{"formula": "amorphous Al2O3 with 7.2 OH per nm²", "case": "C atom (bonded to 3 H and C) of intact adsorbed RuCpEt(CO)2, coverage 0.90 per nm²", "xc": "PBEsol ΔSCF on r²SCAN+rVV10 geometries", "remark": "its lab check passed, but had no case like this; one small patch, and a learned potential made the glass; the surface is metastable, as it has a lower form", "C 1s core-level binding energy (CLBE, from the surface's pre-adsorption vacuum level, aligned to one measured peak) [eV]": 289.81}
{"formula": "S–Sb pair (neutral atoms, isolated)", "case": "lowest-energy electronic solution found, head-on encounter, energy as ECM", "xc": "scalar-relativistic CCSD(T)", "remark": "not checked against measurements", "minimum interatomic separation R_min in a collision at 1000 eV [angstrom]": 0.577}
{"formula": "cubic rocksalt (B1) GaN with 50% scandium substitution on the cation sublattice", "case": "zero external stress, random alloy modelled by one Ga24Sc24N48 SQS", "xc": "r2SCAN", "remark": "the same calculation in HSE06 missed its lab check", "calculated band-gap energy (counting any defect levels) [eV]": 1.8}
{"formula": "the 180° domain wall on (010) in polar orthorhombic (Pca21) Zr0.750Ti0.250O2", "case": "with the tetragonal pattern reversed and the polar layers in register, which is locally Pbca, one random arrangement of 168 sites", "xc": "r²SCAN on r²SCAN+rVV10 geometries", "remark": "not checked against measurements", "σDW [mJ/m²]": 60, "mean barrier for the wall to move one step, held flat (with oxygen crossing the cation plane) [mJ/m²]": 245}